tetragonal GaAlCo₄Fe₂ [P4/mmm], 1 + 1 superlattice / DFT (PBEsol) / net spin moment 1.24 μ_B/atom
monoclinic NbBiO₄ [P2/c] / MACE-MPA-0 (machine-learned potential) / compression modulus 116 GPa
tetragonal Ag₂BaAs₂ [I4/mmm] / HSE06 hybrid DFT / theoretical electronic band gap 0.00 eV
NiAs-type IrSn [P63/mmc] / r2SCAN meta-GGA / heat of formation -0.27 eV/atom
orthorhombic Ni₂RuFeV₂Hf₂ [Pmm2], 1 + 1 superlattice / DFT (PBEsol) / V/N 13.8 Å³ per atom
tetragonal GaRh₂Mo [I4/mmm] / DFT (PBEsol) / N(E) within ~0.4 eV of EF 0.893 states/eV per atom
W2Pd4CdAu [R-3m], 1 + 1 superlattice / PET-OMAD-S (machine-learned potential) / heat of formation -0.05 eV/atom
cubic PdPtHf₆ [Pm3̄] / DFT (PBEsol) / N(E) within ~0.4 eV of EF 1.053 states/eV per atom